{"compound": "Mn₃InC", "space_group": "Pm3̄m", "method": "PBEsol", "net moment [μB per atom]": 0.9}